isolated neutral Co–Os atom pair, lowest electronic state found, spin-unrestricted by scalar-relativistic PBE0 (remark: unlike r2SCAN's) → net number of unpaired spins (1 Å apart) 1, net number of unpaired spins (1.5 Å apart) 1
isolated neutral Ru–Cd atom pair, lowest electronic state found, spin-unrestricted by scalar-relativistic r2SCAN → net number of unpaired spins (1.5 Å apart) 0.00, net number of unpaired spins (1.6 Å apart) 2, net number of unpaired spins (1.8 Å apart) 2, net number of unpaired spins (2 Å apart) 2, net number of unpaired spins (2.2 Å apart) 4, net number of unpaired spins (2.4 Å apart) 4
isolated neutral Xe–Ta atom pair, lowest electronic state found, spin-unrestricted by scalar-relativistic PBE0 (remark: unlike r2SCAN's) → net number of unpaired spins (0.5 Å apart) 3, net number of unpaired spins (1.8 Å apart) 3, net number of unpaired spins (2 Å apart) 3, net number of unpaired spins (2.2 Å apart) 3, net number of unpaired spins (2.6 Å apart) 3, net number of unpaired spins (2.8 Å apart) 3
isolated neutral Na–Rb atom pair, lowest electronic state found, spin-unrestricted by scalar-relativistic Hartree-Fock (remark: unlike r2SCAN's) → net number of unpaired spins (0.3 Å apart) 2, net number of unpaired spins (0.35 Å apart) 2, net number of unpaired spins (0.4 Å apart) 2, net number of unpaired spins (0.45 Å apart) 2, net number of unpaired spins (0.5 Å apart) 2, net number of unpaired spins (0.6 Å apart) 2